Calculated properties

When MnGa2SbO8 (Cmmm) is calculated with r2SCAN+U, the log moment slope with log volume is 0.95 and the hydrostatic bulk modulus is 205 GPa.